Computed values

At the DFT-HSE06 level, Mg2PtAg (Cmmm) shows a mean atomic volume of 16.7 Å^3/atom. At the DFT-PBEsol level, YRhAuCu (Pmmm) shows a vL (polycrystal) of 4.375 km/s, a transverse elastic wave velocity in the polycrystal of 2.235 km/s and a Debye characteristic temperature from elastic data of 293.1 K. According to DFT-PBEsol, Rb3AuBr2 (I4/mmm) has a calculated energy gap of 2.91 eV. At the AM05 level, La2PtGe3 (Pmm2) shows a density of electronic states g(E) within roughly 0.4 eV on either side of the Fermi level of 0.476 states/eV per atom. At the DFT-PBEsol level, Cu3Al (P63/mmc) shows an enthalpy of formation of -0.20 eV/atom. Experimentally, Cu3Al (phase not stated) has a formation enthalpy of -16.8 kcal/mol (298 K). According to r²SCAN+D3(BJ), In4Te2SeS (R3m) has a calculated direct band gap of 0.607 eV. According to DFT-PBEsol, SrMgTe2 (R-3m) has a Debye characteristic temperature from elastic data of 227.6 K. At the DFT-r2SCAN level, Ba2Ga3Si (P6/mmm) (-2% biaxial strain in the (11-20) plane) shows a minimum optical phonon frequency ω_min at the Γ point (imaginary modes negative) of 64.22 cm-1. According to SOGGA, Hf2ZnN (P63/mmc) has a mean atomic volume of 15.1 Å^3/atom. At the DFT-r2SCAN level, Pb4CdSTe4 (R-3m) (biaxially strained by +0.8% in the (0001) plane) shows a minimum optical phonon frequency ω_min at the Γ point (imaginary modes negative) of 16.02 cm-1. According to DFT (LDA), ScAuO3 (Cmmm) (remark: doubtful: it includes the strain energy of another functional's geometry) has an enthalpy of formation of -2.09 eV/atom. At the PET-MAD-S 1.6 (machine-learned potential) level, B2PAs (P-4m2) ([100] axis strained by -3.6%, remaining dimensions unchanged) shows a strain energy of 18.70 meV atom⁻¹ and a uniaxial stress σ (positive in tension) of -13.88 GPa. At the DFT-PBEsol level, TiNbCuAl3 (R3m) shows a density of electronic states g(E) within roughly 0.4 eV on either side of the Fermi level of 0.666 states/eV per atom, a highest Gamma-point phonon wavenumber of the calculated cell of 543.4 cm-1 and a mixing enthalpy with respect to R-3m Nb2CuAl3 and R-3m Ti2CuAl3 of 4.751 meV atom⁻¹. At the r²SCAN+D3(BJ) level, Ca4SnAs (P4/mmm) shows a mean atomic volume of 31.2 Å^3/atom. According to rVV10, ZrPtSe2Te2 (Cm) has a mean atomic volume of 26.5 Å^3/atom. According to PET-MAD-S 1.6 (machine-learned potential), SrBeSbH (P3m1) (uniaxial strain ε = +1.5% along [0001]) has a mean atomic volume of 19.3 Å^3/atom. According to DFT-r2SCAN, Ga2AlP2As (Imm2) has an enthalpy of formation of -0.56 eV/atom. At the r²SCAN+rVV10 level, MnPtNi4 (Cmmm) (uniaxial strain ε = -0.75% along [100]) shows a total magnetic moment per atom of 1.17 μB per atom. At the DFT-PBEsol level, ordered Ba0.75Ca0.25Te (Cmmm) shows a calculated direct band gap of 1.382 eV. According to DFT-r2SCAN, RbKSn2Sb2 (P4mm) has an enthalpy of formation of -0.28 eV/atom. At the r²SCAN+SOC level, ZnV4GaC2 (P-6m2) shows an enthalpy of formation of -0.54 eV/atom. At the AM05 level, L12 AuPd3 shows a minimum optical phonon frequency ω_min at the Γ point (imaginary modes negative) of 130.5 cm-1. According to DFT-PBEsol, Pt3S2 (R32) has an enthalpy of formation of -0.08 eV/atom. According to r²SCAN+D3(BJ), Rb2NbSeCl5 (I4mm) (P = 2 GPa) (remark: without LO-TO splitting) has a maximum zone-center phonon frequency (no LO-TO splitting) of 356 cm-1. According to DFT-PBEsol, Na2TlBiBr6 (R3) has a hole effective mass mh* harmonically averaged over directions of 0.831 m₀, an arithmetic mean of the Voigt and Reuss shear moduli of 4.97 GPa, a VRH Young's modulus of 13.53 GPa, a second-order elastic constant C11 of 22.04 GPa, a second-order elastic constant C12 of 13.84 GPa and a second-order elastic constant C13 of 12.96 GPa. At the PBEsol+DMFT level, CrCu3Te4 (P-43m) shows a maximum long-time d-shell magnetic moment in the paramagnetic phase of 1.927 Bohr magnetons, a max. instantaneous d moment of 2.748 Bohr magnetons and a ratio of the quasiparticle effective mass to the band mass of 3.179. According to PET-OMat-S (machine-learned potential), K2GeSeTe (P21/m) has an enthalpy of formation of -0.77 eV/atom. According to SOGGA, Na2CdCl2Br2 (I4/mmm) has a calculated energy gap of 2.60 eV. According to DFT-PBEsol, La2GdAl3Te6 (P1) has an enthalpy of formation of -1.05 eV/atom. According to PBEsol+D3(BJ), Cd2SiGeN4 (I-4) has a calculated energy gap of 1.39 eV. At the MACE-MPA-0 (machine-learned potential) level, KAg2SbSe4 (I-42m) (-0.5% biaxial strain in the (100) plane) shows a strain energy of -2.076 meV atom⁻¹ and a ⟨σ∥⟩ (tension positive) of 0.493 GPa. At the PET-MAD-S 1.6 (machine-learned potential) level, Hf3O (R-3c) shows a mean atomic volume of 17.1 Å^3/atom.